First-principles data

| Crystal | Symmetry | Functional | Result |
|---|---|---|---|
| ordered MgS<sub>0.25</sub>Te<sub>0.75</sub> | P-4m2 | DFT (PBE) | lowest optical phonon frequency at Γ (imaginary shown as negative) 45.93 1/cm |
| Au3InBi | P2/m | DFT (PBE) | volume 24.0 Å3/atom |